Computed values

We ran r²SCAN+rVV10 on Sb (0001) (R-3m) on InAs (111)A (F-43m) and found that its shortest interfacial contact distance is 2.99 Å and its interfacial dipole shift is -0.07 eV. When P42/mnm TaO2(100) on Pmn21 Ag3PS4(010) is calculated with r²SCAN+rVV10, the shortest interfacial contact distance is 2.38 Å and the interfacial dipole shift is -0.35 eV. We ran r²SCAN+rVV10 on TiAlN2 (001) (P4/mmm) [rock salt (100)] on Ca2GeO4 (101) (Pnma) and found that its shortest interfacial contact distance is 1.84 Å and its interfacial dipole shift is 2.24 eV. We ran r²SCAN+rVV10 on MnIr (110) (P4/mmm) on ZnSe (110) (F-43m) and found that its shortest interfacial contact distance is 2.49 Å and its interfacial dipole shift is 0.42 eV.